Simulation summary

crystal  space group  functional  result
rhombohedral La₂TeF₄  R3̄m  r²SCAN  average La Bader charge 2.21 e; average Te Bader charge -1.18 e; average F Bader charge -0.81 e
orthorhombic Sr₂CuZnGa₂  Ibam  r²SCAN  average Sr Bader charge 1.28 e; average Cu Bader charge -0.44 e; average Zn Bader charge -0.32 e; average Ga Bader charge -0.90 e